Calculated properties

According to r2SCAN on r2SCAN+rVV10 geometries, a surface Hf atom (bonded to 5 F and 3 O; 2.1 Å below the adsorbate-free surface's top heavy atom) beside reacted HfI4 (split into HfI3 (on F) and I (on Hf)) on fluorinated monoclinic HfO2(-111) with a surface F density of 18.3 × 10¹⁴ cm⁻² (coverage = 0.76/nm2) (remark: the surface is metastable, as it has a lower form; other products may be lower) has a Q_Bader of Hf (ground state) of 2.71 e and a net Bader charge of the core-ionized hafnium atom, core-hole charge included of 2.91 e.